Relaxed structures from a DFT study of Ru on Si's site at the 30° Shockley partial in Si (Fd-3m)

They can include metastable forms and reference structures, such as a clean host or a free molecule. Learned potentials proposed many of the starting structures, and made any amorphous part.

The defect in the dipole's cell (RuSi575), relaxed in r2SCAN:
576
Lattice="20.5541 -18.8822 0.9265 19.5229 18.8822 -0.7957 0 0 15.3992" pbc="T T T"
Si 11.989 9.03 -0.323
Si 16.5 5.891 -0.151
Si 25.368 9.011 -0.173
Si 14.229 9.812 -0.214
Si 27.576 9.808 -0.249
Si 14.251 12.18 -0.208
Si 16.552 3.534 -0.079
Si 23.182 5.879 -0.108
Si 18.726 6.67 -0.118
Si 25.395 6.661 -0.15
Si 18.706 9.027 -0.143
Si 20.93 9.807 -0.133
Si 20.936 12.164 -0.115
Si 23.157 12.947 -0.135
Si 16.493 12.956 -0.136
Si 16.548 15.318 -0.075
Si 23.188 15.304 -0.076
Si 21.032 2.741 -0.029
Si 23.243 3.526 -0.042
Si 18.792 16.108 -0.04
Si 12.376 -0.412 0.142
Si 18.926 -0.394 0.095
Si 25.752 -0.38 0.115
Si 14.549 0.39 0.073
Si 21.135 0.388 0.087
Si 28.013 0.421 0.11
Si 19.052 -2.747 0.187
Si 12.42 -2.779 0.266
Si 25.789 -2.732 0.278
Si 28.083 -6.662 0.405
Si 10.287 -6.037 0.437
Si 10.281 -3.728 0.435
Si 30.312 -3.455 0.443
Si 30.312 -5.841 0.501
Si 8.051 -6.739 0.56
Si 5.873 -2.776 0.667
Si 32.586 -2.754 0.689
Si 5.942 -0.394 0.84
Si 32.7 -0.387 0.903
Si 3.775 0.409 0.926
Si 39.524 -0.405 1.047
Si 37.33 0.409 1.079
Si 4.06 2.763 1.151
Si 6.329 3.529 1.236
Si 6.374 5.894 1.314
Si 33.109 3.581 1.433
Si 33.136 5.926 1.476
Si 8.623 6.647 1.516
Si 28.723 6.68 1.631
Si 28.699 9.027 1.643
Si 10.871 9.84 1.574
Si 9.178 -0.624 1.713
Si 10.948 2.694 1.678
Si 13.135 5.88 1.679
Si 15.354 9.034 1.726
Si 31.063 2.473 1.835
Si 13.173 3.517 1.763
Si 26.581 3.524 1.828
Si 19.847 5.882 1.816
Si 26.521 5.878 1.762
Si 15.366 6.671 1.757
Si 22.065 6.662 1.812
Si 22.04 9.015 1.789
Si 17.587 9.813 1.776
Si 24.257 9.795 1.757
Si 24.254 12.144 1.772
Si 17.6 12.174 1.794
Si 19.832 12.955 1.817
Si 17.684 2.746 1.869
Si 24.375 2.741 1.882
Si 19.903 3.527 1.881
Si 19.878 15.313 1.88
Si 22.106 16.106 1.871
Si 15.599 -0.398 2.046
Si 22.298 -0.397 2.001
Si 11.24 0.367 2.037
Si 17.806 0.393 2.013
Si 24.514 0.388 1.98
Si 17.968 -16.103 2.075
Si 20.194 -15.311 2.062
Si 20.244 -12.951 2.142
Si 20.185 -3.53 2.119
Si 15.725 -2.752 2.131
Si 22.405 -2.749 2.129
Si 29.221 -0.21 2.147
Si 15.821 -12.161 2.197
Si 22.474 -12.168 2.16
Si 15.822 -9.811 2.226
Si 22.495 -9.805 2.194
Si 18.038 -9.022 2.189
Si 24.729 -9.022 2.243
Si 18.017 -6.669 2.179
Si 24.729 -6.653 2.227
Si 13.57 -5.907 2.242
Si 20.235 -5.885 2.171
Si 13.527 -3.553 2.192
Si 26.962 -3.472 2.234
Si 11.389 -9.07 2.35
Si 26.966 -5.852 2.305
Si 9.166 -2.885 2.325
Si 29.21 -2.616 2.328
Si 29.196 -9.853 2.401
Si 11.375 -6.731 2.371
Si 31.435 -6.659 2.458
Si 6.944 -5.964 2.501
Si 6.959 -3.623 2.541
Si 33.677 -5.887 2.62
Si 33.711 -3.512 2.658
Ru 31.505 0.291 2.722
Si 7.246 0.365 2.689
Si 35.97 -2.757 2.764
Si 2.701 -0.407 2.844
Si 36.112 -0.388 2.927
Si 0.508 0.403 2.884
Si 33.965 0.582 2.989
Si 7.474 2.705 3.145
Si 34.247 2.878 3.328
Si 32.026 6.709 3.416
Si 9.746 3.432 3.534
Si 29.844 3.618 3.54
Si 9.751 5.824 3.475
Si 29.812 5.948 3.549
Si 11.989 9.032 3.527
Si 11.987 6.65 3.576
Si 14.223 9.827 3.632
Si 27.589 9.796 3.59
Si 14.237 12.203 3.638
Si 14.319 2.737 3.73
Si 16.496 5.886 3.698
Si 23.19 5.879 3.736
Si 18.723 6.667 3.73
Si 25.403 6.666 3.687
Si 18.706 9.025 3.704
Si 25.373 9.016 3.671
Si 20.931 9.807 3.714
Si 20.943 12.165 3.731
Si 23.167 12.948 3.711
Si 16.48 12.971 3.711
Si 21.036 2.743 3.815
Si 27.677 2.757 3.77
Si 16.546 3.528 3.772
Si 23.246 3.525 3.797
Si 16.521 15.336 3.771
Si 23.211 15.306 3.767
Si 18.766 16.114 3.808
Si 18.963 -0.393 3.928
Si 21.17 0.39 3.915
Si 27.753 0.392 3.891
Si 21.272 -16.113 3.98
Si 16.926 -15.262 4.031
Si 23.515 -15.32 4.01
Si 19.059 -2.747 4.033
Si 12.226 -0.429 4.046
Si 25.563 -0.394 3.956
Si 14.44 0.387 3.952
Si 23.573 -12.96 4.088
Si 16.936 -12.919 4.105
Si 19.151 -12.147 4.077
Si 19.154 -9.796 4.111
Si 21.376 -9.019 4.116
Si 21.357 -6.665 4.104
Si 16.902 -5.89 4.105
Si 23.583 -5.888 4.135
Si 16.85 -3.537 4.055
Si 23.538 -3.533 4.074
Si 12.414 -2.775 4.122
Si 25.762 -2.741 4.118
Si 25.816 -12.186 4.156
Si 12.507 -9.841 4.243
Si 25.842 -9.818 4.181
Si 14.711 -9.031 4.161
Si 14.692 -6.681 4.155
Si 28.081 -9.039 4.298
Si 28.088 -6.659 4.256
Si 10.245 -5.918 4.292
Si 10.224 -3.556 4.296
Si 30.332 -3.461 4.291
Si 8.049 -6.737 4.407
Si 30.324 -5.845 4.355
Si 5.915 -2.797 4.508
Si 32.599 -2.717 4.585
Si 6.123 -0.434 4.627
Si 3.913 0.391 4.727
Si 32.834 -0.353 4.827
Si 39.419 -0.396 4.898
Si 37.199 0.417 4.925
Si 30.683 0.682 4.943
Si 4.079 2.755 4.99
Si 6.343 3.519 5.069
Si 6.382 5.888 5.155
Si 33.104 3.644 5.264
Si 33.125 5.974 5.332
Si 8.629 6.646 5.36
Si 10.872 9.84 5.427
Si 10.923 2.68 5.543
Si 30.891 2.915 5.498
Si 13.127 5.87 5.531
Si 28.711 6.691 5.508
Si 28.695 9.033 5.505
Si 13.16 3.502 5.617
Si 26.506 5.896 5.616
Si 15.361 6.666 5.604
Si 15.352 9.032 5.567
Si 22.041 9.014 5.636
Si 17.586 9.812 5.62
Si 24.258 9.792 5.605
Si 24.251 12.141 5.625
Si 17.602 12.175 5.631
Si 17.689 2.746 5.714
Si 24.351 2.745 5.738
Si 19.906 3.527 5.727
Si 26.548 3.546 5.675
Si 19.85 5.882 5.662
Si 22.068 6.661 5.657
Si 19.835 12.956 5.658
Si 19.881 15.315 5.714
Si 22.112 16.106 5.706
Si 17.832 0.394 5.833
Si 17.95 -16.109 5.939
Si 20.18 -15.317 5.922
Si 15.634 -0.399 5.851
Si 22.255 -0.399 5.874
Si 28.869 -0.397 5.878
Si 24.452 0.393 5.865
Si 20.232 -12.958 5.995
Si 22.462 -12.173 6.014
Si 15.82 -12.146 6.045
Si 22.483 -9.814 6.045
Si 18.038 -9.018 6.041
Si 18.014 -6.667 6.034
Si 20.232 -5.886 6.024
Si 13.533 -3.556 6.04
Si 20.18 -3.532 5.971
Si 15.731 -2.753 5.972
Si 22.398 -2.751 5.98
Si 11.091 0.348 5.988
Si 15.821 -9.799 6.079
Si 24.716 -9.037 6.095
Si 24.707 -6.675 6.076
Si 13.575 -5.909 6.084
Si 26.905 -3.528 6.08
Si 29.198 -9.853 6.249
Si 11.388 -9.072 6.174
Si 11.378 -6.735 6.172
Si 26.939 -5.891 6.154
Si 29.14 -2.726 6.159
Si 31.438 -6.66 6.314
Si 9.143 -2.877 6.303
Si 6.939 -5.968 6.354
Si 6.943 -3.629 6.419
Si 33.676 -5.879 6.482
Si 33.715 -3.501 6.548
Si 35.972 -2.748 6.634
Si 2.744 -0.404 6.625
Si 7.089 0.391 6.639
Si 0.541 0.404 6.67
Si 36.052 -0.375 6.834
Si 33.817 0.48 6.925
Si 9.14 -0.623 6.955
Si 7.446 2.722 7.013
Si 34.137 2.814 7.164
Si 9.744 5.83 7.328
Si 32.02 6.733 7.286
Si 9.731 3.441 7.389
Si 29.815 5.942 7.432
Si 11.984 6.648 7.426
Si 11.991 9.028 7.375
Si 27.575 9.808 7.44
Si 29.819 3.598 7.471
Si 16.503 5.89 7.544
Si 25.39 6.669 7.545
Si 25.366 9.016 7.524
Si 14.229 9.817 7.477
Si 14.251 12.189 7.482
Si 14.335 2.737 7.577
Si 27.643 2.775 7.61
Si 16.556 3.533 7.619
Si 23.179 5.882 7.589
Si 18.73 6.669 7.579
Si 18.708 9.027 7.551
Si 20.933 9.805 7.563
Si 20.938 12.163 7.579
Si 23.159 12.946 7.561
Si 16.493 12.961 7.555
Si 16.549 15.323 7.615
Si 23.189 15.303 7.617
Si 21.024 2.742 7.67
Si 23.233 3.53 7.654
Si 18.791 16.11 7.653
Si 21.284 -16.115 7.822
Si 23.526 -15.325 7.849
Si 12.38 -0.412 7.843
Si 18.921 -0.394 7.793
Si 25.582 -0.398 7.796
Si 14.555 0.39 7.774
Si 21.127 0.389 7.782
Si 27.767 0.427 7.76
Si 16.852 -15.309 7.88
Si 23.578 -12.965 7.932
Si 19.127 -12.17 7.928
Si 16.843 -3.532 7.908
Si 23.528 -3.537 7.926
Si 19.052 -2.747 7.885
Si 16.902 -12.951 7.956
Si 25.82 -12.195 8.001
Si 19.142 -9.813 7.961
Si 25.841 -9.826 8.029
Si 14.706 -9.026 8.016
Si 21.366 -9.031 7.967
Si 14.682 -6.677 8.009
Si 21.351 -6.673 7.956
Si 16.893 -5.886 7.958
Si 23.576 -5.895 7.986
Si 12.422 -2.78 7.966
Si 25.752 -2.75 7.972
Si 12.491 -9.808 8.103
Si 28.08 -9.045 8.148
Si 28.081 -6.666 8.107
Si 10.289 -6.038 8.136
Si 10.283 -3.729 8.134
Si 30.317 -5.846 8.206
Si 30.317 -3.457 8.154
Si 8.051 -6.739 8.254
Si 5.876 -2.782 8.363
Si 32.585 -2.707 8.48
Si 5.941 -0.398 8.529
Si 3.774 0.408 8.608
Si 39.508 -0.4 8.71
Si 37.306 0.411 8.736
Si 4.062 2.761 8.848
Si 32.77 -0.358 8.9
Si 6.33 3.528 8.934
Si 6.374 5.893 9.013
Si 33.103 3.621 9.143
Si 33.129 5.958 9.186
Si 8.624 6.645 9.215
Si 10.874 9.836 9.274
Si 9.177 -0.626 9.412
Si 10.949 2.693 9.378
Si 30.9 2.885 9.407
Si 13.136 5.879 9.377
Si 28.695 6.732 9.356
Si 15.358 9.03 9.416
Si 28.686 9.063 9.356
Si 13.175 3.515 9.463
Si 26.545 3.548 9.541
Si 19.849 5.883 9.517
Si 26.503 5.9 9.469
Si 15.369 6.668 9.451
Si 22.069 6.662 9.516
Si 22.042 9.016 9.49
Si 17.59 9.811 9.47
Si 24.259 9.796 9.459
Si 24.254 12.145 9.472
Si 17.605 12.171 9.484
Si 19.836 12.953 9.511
Si 17.687 2.747 9.571
Si 24.349 2.746 9.589
Si 19.907 3.528 9.585
Si 19.885 15.311 9.57
Si 22.11 16.105 9.565
Si 15.605 -0.396 9.749
Si 22.262 -0.399 9.714
Si 28.809 -0.38 9.72
Si 11.24 0.366 9.736
Si 17.814 0.395 9.719
Si 24.459 0.393 9.704
Si 17.953 -16.112 9.773
Si 20.182 -15.318 9.758
Si 20.235 -12.96 9.84
Si 20.178 -3.533 9.821
Si 15.728 -2.75 9.832
Si 22.395 -2.752 9.833
Si 15.818 -12.152 9.9
Si 22.466 -12.178 9.859
Si 15.82 -9.803 9.928
Si 22.483 -9.818 9.894
Si 18.036 -9.022 9.89
Si 24.716 -9.041 9.943
Si 18.014 -6.669 9.88
Si 24.704 -6.679 9.926
Si 13.571 -5.902 9.945
Si 20.231 -5.887 9.873
Si 13.529 -3.549 9.894
Si 26.897 -3.53 9.934
Si 26.935 -5.893 10.006
Si 9.166 -2.886 10.024
Si 29.12 -2.71 10.015
Si 30.874 0.615 9.97
Si 29.198 -9.855 10.101
Si 11.387 -9.061 10.059
Si 11.375 -6.724 10.075
Si 31.446 -6.665 10.158
Si 6.947 -5.972 10.203
Si 6.959 -3.629 10.241
Si 33.695 -5.906 10.326
Si 33.742 -3.541 10.378
Si 7.24 0.363 10.385
Si 36.008 -2.772 10.474
Si 2.705 -0.406 10.524
Si 0.514 0.403 10.556
Si 36.281 -0.415 10.668
Si 34.122 0.397 10.727
Si 7.473 2.703 10.843
Si 34.201 2.768 11.001
Si 32.029 6.716 11.137
Si 9.745 3.43 11.233
Si 9.75 5.822 11.174
Si 11.991 9.027 11.226
Si 29.804 3.707 11.316
Si 29.794 6.015 11.281
Si 11.986 6.646 11.275
Si 14.232 9.804 11.328
Si 27.59 9.795 11.318
Si 14.256 12.169 11.333
Si 14.32 2.737 11.431
Si 16.496 5.887 11.397
Si 23.191 5.881 11.445
Si 18.724 6.668 11.431
Si 25.402 6.671 11.405
Si 18.706 9.026 11.403
Si 25.372 9.021 11.38
Si 20.932 9.808 11.414
Si 20.942 12.166 11.43
Si 23.166 12.949 11.412
Si 16.495 12.95 11.411
Si 21.038 2.744 11.525
Si 27.663 2.768 11.463
Si 16.547 3.529 11.473
Si 23.25 3.526 11.517
Si 16.553 15.309 11.471
Si 23.21 15.307 11.467
Si 18.791 16.105 11.508
Si 18.967 -0.391 11.643
Si 21.175 0.392 11.643
Si 27.713 0.404 11.631
Si 21.272 -16.114 11.673
Si 16.882 -15.308 11.727
Si 23.515 -15.322 11.705
Si 19.061 -2.745 11.738
Si 12.225 -0.428 11.747
Si 25.538 -0.396 11.666
Si 14.44 0.387 11.653
Si 16.917 -12.953 11.803
Si 23.573 -12.962 11.786
Si 19.136 -12.168 11.776
Si 19.144 -9.811 11.811
Si 21.368 -9.03 11.816
Si 21.35 -6.673 11.806
Si 16.904 -5.888 11.808
Si 23.575 -5.895 11.837
Si 16.852 -3.535 11.758
Si 23.527 -3.539 11.779
Si 12.413 -2.774 11.824
Si 25.747 -2.746 11.826
Si 25.816 -12.188 11.855
Si 25.841 -9.82 11.881
Si 14.713 -9.026 11.865
Si 14.693 -6.677 11.857
Si 12.51 -9.834 11.952
Si 28.082 -9.041 11.998
Si 28.089 -6.662 11.954
Si 10.243 -5.915 11.997
Si 30.328 -5.843 12.045
Si 10.222 -3.554 11.998
Si 30.342 -3.455 11.989
Si 8.048 -6.737 12.12
Si 5.915 -2.798 12.207
Si 32.635 -2.745 12.298
Si 6.116 -0.434 12.325
Si 3.904 0.391 12.425
Si 30.955 0.601 12.427
Si 33.019 -0.415 12.623
Si 39.507 -0.408 12.606
Si 37.327 0.403 12.638
Si 4.077 2.754 12.688
Si 6.342 3.518 12.768
Si 6.382 5.887 12.855
Si 33.138 3.6 12.961
Si 33.146 5.94 13.031
Si 30.946 2.837 13.146
Si 8.628 6.645 13.06
Si 10.872 9.84 13.124
Si 10.921 2.68 13.243
Si 13.126 5.869 13.232
Si 28.704 9.017 13.237
Si 13.158 3.502 13.317
Si 26.518 5.887 13.327
Si 15.361 6.663 13.306
Si 28.732 6.665 13.273
Si 15.354 9.027 13.272
Si 22.038 9.016 13.339
Si 17.588 9.807 13.324
Si 24.255 9.794 13.311
Si 24.248 12.143 13.328
Si 17.606 12.168 13.339
Si 17.689 2.748 13.417
Si 19.906 3.529 13.432
Si 26.579 3.538 13.402
Si 19.848 5.884 13.365
Si 22.066 6.663 13.363
Si 19.837 12.952 13.362
Si 19.888 15.311 13.421
Si 22.117 16.107 13.411
Si 29.027 -0.345 13.48
Si 17.829 0.395 13.54
Si 24.377 2.741 13.452
Si 17.963 -16.112 13.629
Si 20.187 -15.313 13.615
Si 15.632 -0.399 13.554
Si 22.293 -0.394 13.598
Si 24.507 0.391 13.611
Si 20.237 -12.956 13.693
Si 15.828 -12.153 13.745
Si 22.466 -12.17 13.712
Si 22.487 -9.81 13.744
Si 18.04 -9.02 13.742
Si 18.017 -6.667 13.735
Si 20.235 -5.884 13.726
Si 13.532 -3.556 13.742
Si 20.185 -3.529 13.675
Si 15.73 -2.752 13.673
Si 22.405 -2.748 13.69
Si 11.087 0.348 13.687
Si 15.825 -9.804 13.779
Si 24.721 -9.031 13.794
Si 24.716 -6.667 13.775
Si 13.574 -5.909 13.786
Si 26.949 -5.878 13.85
Si 26.923 -3.51 13.777
Si 29.157 -2.691 13.842
Si 29.198 -9.854 13.949
Si 11.389 -9.073 13.883
Si 11.378 -6.735 13.875
Si 31.44 -6.659 14.01
Si 9.14 -2.874 14.004
Si 6.936 -5.964 14.061
Si 6.94 -3.625 14.122
Si 33.696 -5.925 14.174
Si 33.75 -3.569 14.215
Si 36.003 -2.778 14.325
Si 2.76 -0.405 14.342
Si 7.081 0.392 14.341
Si 0.564 0.401 14.396
Si 36.225 -0.418 14.544
Si 34.048 0.417 14.593
Si 9.134 -0.621 14.655
Si 7.443 2.722 14.713
Si 34.187 2.779 14.863
Si 9.743 5.829 15.028
Si 32.035 6.705 14.98
Si 9.729 3.441 15.089
Si 11.982 6.649 15.126
Si 29.88 5.796 15.154
Si 14.332 2.737 15.277
Si 27.728 2.748 15.313
Si 29.974 3.392 15.262
Si 21.288 -16.113 15.521
Si 23.528 -15.323 15.549
Si 16.875 -15.309 15.575
Si 23.58 -12.962 15.631
Si 19.137 -12.165 15.627
Si 16.842 -3.534 15.607
Si 23.556 -3.522 15.629
Si 16.917 -12.953 15.654
Si 25.822 -12.193 15.7
Si 19.15 -9.808 15.661
Si 25.843 -9.823 15.728
Si 14.707 -9.035 15.714
Si 21.375 -9.023 15.667
Si 14.682 -6.684 15.708
Si 21.364 -6.665 15.656
Si 16.893 -5.889 15.657
Si 23.592 -5.881 15.687
Si 12.496 -9.829 15.799
Si 28.08 -9.042 15.847
